Calculated properties

Crystal & Symmetry & Case & Method & Result \\
\hline
InGaS₂ & P6̄m2 & - & vdW-DF-cx & elastic tensor component C13 15.24 GPa; elastic tensor component C33 45.44 GPa; elastic tensor component C44 12.31 GPa; Poisson's ratio (Voigt–Reuss–Hill average) 0.262 \\
MgGeZnO₃ & P3m1 & using the MgCdZnO₃ cell parameters & DFT (PBEsol) & lowest q = 0 optical phonon frequency ν_opt (minus sign if imaginary) -43.48 cm⁻¹ \\
Si₅CGe₄ & Imm2 & (001) in-plane biaxial strain of +1.5%, no out-of-plane cell relaxation & DFT (PBEsol) & elastic strain energy 5.437 meV/atom; mean in-plane stress σ∥ (positive = tensile) 3.012 GPa \\
Ga₄P₃As & Cm & - & PET-OMat-S (machine-learned potential) & heat of formation -0.39 eV atom⁻¹ \\